According to HSE06 + SOC, p-type conduction in Al₂Mg₂Se₃Te₂ (space group P3̄m1) has a peak τ-scaled power factor σS²/τ at 300 K under the constraint abs(S) ≥ 100 μV K⁻¹ of 5.2 ×10¹⁰ W/(m K² s).
According to r²SCAN, CoGeSc (space group P6̄2m) has a cohesion energy of 4.88 eV per atom.
According to r²SCAN, the C-vacancy pair (C_N–V_N) in h-BN (space group P6₃/mmc) has a binding energy of the complex (> 0 is attractive) for C_N× + V_N• → (C_N–V_N)• of 0.29 eV.
At the r²SCAN + SOC level, NaFeO2 (space group P41212) shows an orbital moment μL of Fe for spins parallel to the c axis of 0.016 μB and an orbital moment μL of Fe for spins parallel to the a axis of 0.016 μB.
At the r²SCAN+rVV10 level, Cl₆HfHg₃S₂ (space group P2₁/c) shows an electric field gradient Vzz at Hf of 4.53 ×10²¹ V/m², an abs(CQ) for Hf of 369 MHz and a highest-frequency Hf NQR line of 78.0 MHz.
At the r²SCAN+rVV10 level, C₂H₁₂Br₄HgN₂O (space group P2₁/m) shows an abs(CQ) for Hg of 133 MHz and a highest-frequency Hg NQR line of 72.5 MHz.
At the r²SCAN level, Au₂BiCa₈ (space group C2/m) shows an electric field gradient Vzz at Au of 10.2 ×10²¹ V/m², a ηQ(Au) of 0.62, an abs(CQ) for Au of 135 MHz and a highest-frequency Au NQR line of 71.5 MHz.
At the r²SCAN+U shifted to the HSE06 gap level, LaMn₅O₁₅Sr₄ (space group C2/m) shows a refractive index at 589 nm of 2.29.
According to r²SCAN with HSE06 band edges, interstitial N in Mg3WN4 (space group Pmn21) (remark: further charges may be stable) has a triple donor level (3+/2+) above Ev of 0.12 eV.
At the r²SCAN+rVV10 level, an orthorhombic Y₃Ge₄(001)/cubic Cu₃NbS₄(110) junction (remark: this method failed a lab check: work of separation) shows a work of separation (WoS) of 1.35 J/m2.
According to r²SCAN+rVV10 with HSE06 band edges, the orthorhombic BiVO₄(010)/trigonal BaMg₂Sb₂(0001) interface (remark: this method missed its lab check) has a conduction-band edge of BiVO₄ above that of BaMg₂Sb₂ of -0.85 eV.
At the r²SCAN with HSE06 band edges level, a native Ti interstitial (Tiᵢ) in Mg₄N₄Ti (space group P1̄) (growth conditions giving the lowest defect formation energy) (remark: further charges may be stable) shows a formation energy at the VBM for charge state +4 of -3.05 eV, a formation energy at the VBM for charge state +3 of -1.86 eV and a formation energy at the VBM for charge state +2 of 0.02 eV.
According to r²SCAN+rVV10, I₁₀IrLa₆ (space group P1̄) has a nearest-neighbour La–Ir distance of 2.74 Å and a nearest-neighbour La–I distance of 3.17 Å.
At the r²SCAN + SOC level, Co₂NNiZn (space group P4/mmm) shows an orbital moment μL of Co for spins parallel to the c axis of 0.023 μB and an orbital moment μL of Ni for spins parallel to the a axis of -0.005 μB.
According to r²SCAN + SOC, Te₄V (space group P4/nbm) has a magnetocrystalline anisotropy constant of 0.39 MJ/m³ and a magnetic anisotropy ΔE of 0.35 meV per magnetic atom.
According to r²SCAN shifted to the HSE06 gap, BiF₆Na₂ (space group P4₂/mnm) has an ordinary refractive index at 589 nm of 1.36 and an index of refraction along c at a wavelength of 589 nm of 1.53.
At the r²SCAN+rVV10 level, AuBa₄I₂Sb (space group P2/m) shows a net magnetization of 0.00 μB/atom.
According to r²SCAN+U shifted to the HSE06 gap, NiO₆SbSn (space group C2/c) has an absorption coefficient at 589 nm from direct transitions of 42 per μm.
According to r²SCAN, AuGa₂Zr₂ (space group C2/m) has an electric field gradient Vzz at Au of 16.3 ×10²¹ V/m², a ηQ(Au) of 0.36, an abs(CQ) for Au of 216 MHz and a highest-frequency Au NQR line of 110 MHz.
According to r²SCAN, NiPd₃Zn (space group C2/c) has an avg. Bader charge (Ni) of 0.29 e, an avg. Bader charge (Pd) of -0.27 e and an avg. Bader charge (Zn) of 0.53 e.
At the r²SCAN + SOC level, YCuO3 (space group Pbcm) (remark: The undoped crystal's own electrons and holes change the coefficient by 10 μV/K or more up to 10¹⁸ per cm³ at 900 K, and the second set's often at heavier doping and lower temperature too. Those values hang on the gap, and on giving electrons and holes the same relaxation time. r2SCAN usually makes a gap too narrow) shows an intrinsic S at T = 600 K (DOS scattering model) of 824 uV/K.
At the HSE06 level, FeV2O4 (space group Fd-3m) shows a ΔEf of -2.47 eV per atom.
At the r²SCAN + SOC level, Cr₃NiV₄ (space group Pmmm) shows a magnetocrystalline anisotropy constant of 0.11 MJ/m³ and a magnetic anisotropy ΔE of 0.010 meV per magnetic atom.
At the r²SCAN level, Al₄NiPtRu₂ (space group R3̄m) shows an electric field gradient Vzz at Pt of 1.30 ×10²¹ V/m² and a ηQ(Pt) of 0.00.